Computed values

1. monoclinic Y$_2$PdSi$_2$ (space group C2/m): r2SCAN meta-GGA mean atomic volume 20.0 Å³ per atom